Relaxed structures from a DFT study of the reaction CH3OH* → CH3O* + H* on Ru(10-15) precovered with 5.9 C2H5 per nm²

They can include metastable forms and reference structures, such as a clean host or a free molecule. Learned potentials proposed many of the starting structures, and made any amorphous part.

A slab (C16H40Ru80), relaxed in rev-vdW-DF2 with the first 40 atoms held:
136
Lattice="12.5651 0 0 -1.1695 10.7792 0 0 0 25" pbc="T T F"
Ru 6.883 0.747 6
Ru 6.591 3.442 6
Ru 6.299 6.136 6
Ru 6.006 8.831 6
Ru 0.308 0.034 6.134
Ru 0.016 2.728 6.134
Ru -0.276 5.423 6.134
Ru -0.569 8.118 6.134
Ru 4.544 1.856 6.803
Ru 4.252 4.551 6.803
Ru 3.96 7.246 6.803
Ru 3.667 9.941 6.803
Ru 10.535 1.143 6.937
Ru 10.242 3.838 6.937
Ru 9.95 6.533 6.937
Ru 9.657 9.227 6.937
Ru 2.498 0.271 7.607
Ru 2.205 2.966 7.607
Ru 1.913 5.661 7.607
Ru 1.621 8.355 7.607
Ru 8.196 2.252 7.741
Ru 7.903 4.947 7.741
Ru 7.611 7.642 7.741
Ru 7.318 10.337 7.741
Ru 0.159 1.381 8.411
Ru -0.134 4.075 8.411
Ru -0.426 6.77 8.411
Ru -0.718 9.465 8.411
Ru 6.149 0.667 8.544
Ru 5.857 3.362 8.544
Ru 5.564 6.057 8.544
Ru 5.272 8.752 8.544
Ru 10.385 2.49 9.214
Ru 10.092 5.185 9.214
Ru 9.8 7.88 9.214
Ru 9.508 10.574 9.214
Ru 3.81 1.777 9.348
Ru 3.518 4.471 9.348
Ru 3.225 7.166 9.348
Ru 2.933 9.861 9.348
Ru 8.344 0.899 10.012
Ru 8.058 3.6 10.009
Ru 7.748 6.292 9.997
Ru 7.479 8.994 10.002
Ru 1.761 0.185 10.104
Ru 1.481 2.889 10.119
Ru 1.171 5.573 10.126
Ru 0.897 8.285 10.132
Ru 5.997 2.003 10.792
Ru 5.695 4.716 10.782
Ru 5.405 7.383 10.795
Ru 5.113 10.106 10.773
Ru 11.985 1.319 10.924
Ru 11.676 4.015 10.917
Ru 11.123 9.372 10.938
Ru 11.377 6.694 10.958
Ru 3.921 0.408 11.631
Ru 3.312 5.805 11.601
Ru 9.63 2.399 11.724
Ru 3.658 3.137 11.657
Ru 9.359 5.105 11.702
Ru 9.042 7.778 11.709
Ru 3.069 8.508 11.654
Ru 8.754 10.504 11.714
Ru 1.599 1.535 12.306
Ru 1.266 4.196 12.334
Ru 0.984 6.882 12.337
Ru 7.585 0.824 12.446
Ru 7.308 3.513 12.436
Ru 6.995 6.179 12.448
Ru 0.668 9.566 12.421
Ru 6.698 8.895 12.459
Ru 12.111 0.017 13.073
Ru 11.913 2.578 13.141
Ru 11.637 5.275 13.145
Ru 11.211 8.091 13.168
Ru 5.324 1.949 13.298
Ru 5.049 4.581 13.349
Ru 4.799 7.352 13.292
Ru 4.398 10.022 13.305
H 6.981 8.976 14.313
C 0.506 8.958 14.499
H 9.098 9.118 14.516
H 3.955 1.421 14.597
H 8.132 3.844 14.592
H 1.608 7.067 14.612
H 9.104 7.355 14.623
C 5.896 8.655 14.631
H 2.349 10.565 14.625
H 2.208 4.9 14.722
C 4.428 0.384 14.782
C 9.73 8.252 14.77
H -0.472 8.436 14.811
H 6.211 2.334 14.887
H 3.86 6.77 14.902
H 5.436 9.702 14.851
H 11.859 0.297 15.001
C 12.089 1.426 14.972
C 5.984 3.481 14.977
C 4.237 5.693 15.002
H 2.584 8.497 14.981
H 10.421 3.883 15.116
C 10.835 4.903 15.053
H 9.982 5.597 15.125
C 1.581 8.063 15.103
H 0.406 9.892 15.078
H 1.67 1.215 15.302
C 7.365 4.002 15.384
H 11.184 1.812 15.482
C 3.01 4.913 15.482
H 7.345 5.086 15.577
H 3.255 3.863 15.704
C 0.787 1.636 15.809
H 5.29 3.51 15.832
H 4.99 5.745 15.802
H 0.994 2.704 15.958
H 6.774 7.209 16.003
C 6.171 8.128 16.048
H 0.104 4.404 16.129
H -0.222 6.136 16.067
C 4.913 0.3 16.23
C 11.865 5.149 16.151
H 1.402 7.875 16.18
C 10.192 8.368 16.221
H 7.749 3.49 16.288
H 5.92 0.721 16.375
H 2.591 5.359 16.404
H 10.764 9.293 16.405
H 10.815 7.524 16.545
H 5.231 7.899 16.572
H 6.726 8.867 16.649
H 3.772 10.03 16.565
H 0.707 1.166 16.807
H 4.23 0.836 16.914
H 9.317 8.398 16.897
H 11.395 5.099 17.153
